Within r²SCAN+rVV10 with HSE06 band edges, CaSnO3 (010) [Pnma] on top of BaTiO3 (100) [Amm2] is found to have a valence band step from BaTiO3 to CaSnO3 of -0.632 eV and a conduction band step from BaTiO3 to CaSnO3 of 0.0611 eV.

Within r²SCAN+rVV10 with HSE06 band edges, RbCl (100) [Fm-3m] on top of RbLaSe2 (10-14) [R-3m] is found to have a valence band step from RbLaSe2 to RbCl of -2.96 eV and a conduction band step from RbLaSe2 to RbCl of 0.465 eV.

KCl (110) [Fm-3m] on top of GeSe (001) [Pnma] was studied in r²SCAN+rVV10 with HSE06 band edges, where its valence band step from GeSe to KCl equals -3.06 eV and its conduction band step from GeSe to KCl equals 2.20 eV.

MgWO4 (010) [P2/c] on top of ZnO2H2 (001) [P212121] was studied in r²SCAN+rVV10 with HSE06 band edges, where its valence band step from ZnO2H2 to MgWO4 equals -0.409 eV and its conduction band step from ZnO2H2 to MgWO4 equals -0.518 eV.

Within r²SCAN+rVV10 with HSE06 band edges, NaBr (100) [Fm-3m] on top of NbRuSb (110) [F-43m] is found to have a valence band step from NbRuSb to NaBr of -3.95 eV and a conduction band step from NbRuSb to NaBr of 0.396 eV.

Within r²SCAN+rVV10 with HSE06 band edges, F-43m CdTe(110) on Fm-3m Na2Se(110) is found to have a valence band step from Na2Se to CdTe of 1.16 eV and a conduction band step from Na2Se to CdTe of -0.493 eV.

Within r²SCAN+rVV10 with HSE06 band edges, Fm-3m MnO(100) on Fddd Sc2S3(001) is found to have a valence band step from Sc2S3 to MnO of -0.157 eV and a conduction band step from Sc2S3 to MnO of 0.920 eV.

Within r²SCAN+rVV10 with HSE06 band edges, GaN (10-10) [P63mc] on top of V2O5 (001) [P21/m] is found to have a valence band step from V2O5 to GaN of 1.62 eV and a conduction band step from V2O5 to GaN of 1.99 eV.

Ca3Ti2O7 (110) [Cmc21] on top of SiO2 (10-10) [P3221] was studied in r²SCAN+rVV10 with HSE06 band edges, where its valence band step from SiO2 to Ca3Ti2O7 equals 1.07 eV and its conduction band step from SiO2 to Ca3Ti2O7 equals -2.76 eV.

Within r²SCAN+rVV10 with HSE06 band edges, SrTiO3 (110) [Pm-3m] on top of AlP (110) [F-43m] is found to have a valence band step from AlP to SrTiO3 of -2.91 eV and a conduction band step from AlP to SrTiO3 of -1.84 eV.

CdSe (100) [F-43m] on top of CuCrO2 (1-102) [R-3m] was studied in r²SCAN+rVV10 with HSE06 band edges, where its valence band step from CuCrO2 to CdSe equals 0.0662 eV and its conduction band step from CuCrO2 to CdSe equals -1.80 eV.

MgCl2 (0001) [P-3m1] on top of CuAlS2 (101) [I-42d] was studied in r²SCAN+rVV10 with HSE06 band edges, where its valence band step from CuAlS2 to MgCl2 equals -2.77 eV and its conduction band step from CuAlS2 to MgCl2 equals 1.10 eV.